Compound  System  Functional  Remark  lg(k/s⁻¹) for the reaction starting from the adsorbed state, 250 °C
methylated a-SiO2 (SiOCH model) with 2.8 Si-CH3 and 1.4 OH per nm²  reaction O-[C3H9Si]* + Ir(acac)3 → O-Ir(acac)2* + [C3H9Si]acac (Ir(acac)3 = tris(acetylacetonato)iridium) at a full inhibitor layer of (dimethylamino)trimethylsilane (bound by SiMe3(NMe2) + H* → SiC3H9* + C2H7N; 0.7 per nm²), 1.45 nm² supercell, gas pressure 10 Pa  transition-state theory on ωB97M-V//r2SCAN+rVV10  not checked against measurements; crowded by its periodic images; from a constrained structure, not a true saddle; one patch of a glass that a learned potential made; the slab may have a lower form; with estimated vibrations  -28.3